First-principles data

Within DFT (PBEsol), Na2LiAg3C6 (R32) (+0.75% uniaxial strain along [11-20]) is found to have a frequency of the lowest Γ-point optical mode (negative values denote imaginary frequencies) of 33.40 1/cm, a mean clamped-ion dielectric constant of 3.839 and a directionally averaged long-wavelength refractive index of 1.959. Within HSE06+BSE, CaO2 (C2/c) is found to have a binding energy of the lowest zero-momentum exciton of 3.106 eV and a lowest dipole-allowed exciton energy of 4.648 eV. Within DFT (PBEsol), GaZnMn (P4/nmm) (remark: without LO-TO splitting) is found to have a highest-frequency Γ mode without LO–TO splitting of 258 1/cm. Within mBEEF, SnTa2 (I4/mmm) is found to have a V/N of 18.4 Å³ per atom. In5RuLu (P4/mmm) (in the unit cell of LaRuIn5) was studied in DFT (PBEsol), where its DOS near E_F (about ±0.2 eV) equals 0.434 states/eV per atom. Within HSE06 hybrid DFT, NiGeO3 (R-3) is found to have a computed VBM–CBM gap of 4.74 eV. Within DFT (PBEsol), TaLaO4 (I41/a) (+1.2% (001) biaxial strain) is found to have a computed VBM–CBM gap of 4.55 eV. Within SevenNet-l3i5 (machine-learned potential), Zn2Zr2CdMg (Imma) (remark: doubtful: it relaxed to a cell whose proportions differ from the given one's by over 8%) is found to have a B_0 of 64 GPa. Within PBEsol+SOC, FeTlB2O6 (R-3) (remark: not the ground state) is found to have a maximum local spin moment of 4.022 Bohr magnetons and a largest orbital moment magnitude on any atom of 0.019 Bohr magnetons. Within PBEsol+SOC, VPt (P4/mmm) is found to have a computed VBM–CBM gap of 0.00 eV. Within DFT (PBEsol), CsY2TlSe4 (P-6m2) (-1% uniaxial strain along [0001]) is found to have a total (electronic + ionic) dielectric constant of 15.3. Heusler Pd2MnGe (Fm-3m) was studied in DFT (PBEsol) (remark: without LO-TO splitting), where its highest-frequency Γ mode without LO–TO splitting equals 208 1/cm. PdTlRbF3Br (Pm) (+2% (001) biaxial strain) was studied in r2SCAN meta-GGA (remark: without LO-TO splitting), where its highest-frequency Γ mode without LO–TO splitting equals 499 1/cm. Al3Ga2CuMg3 (P-62m) was studied in r2SCAN meta-GGA, where its phonon contribution to the basal-plane electrical resistivity at 300 K equals 10.19 μΩ cm, its c-axis electron-phonon resistivity at 300 K equals 7.126 μΩ cm, its electron-phonon coupling strength λ equals 0.310 and its 300 K electron mean free path equals 15.33 nm. HfGeO4 (Cmmm) (at 10 gigapascals) was studied in r2SCAN meta-GGA, where its distance from Ge to its farthest first-shell neighbor equals 1.931 Å and its volume change equals -3.758 %. V3C2N (Immm) was studied in HSE06 hybrid DFT, where its DOS near E_F (about ±0.2 eV) equals 0.423 states/eV per atom.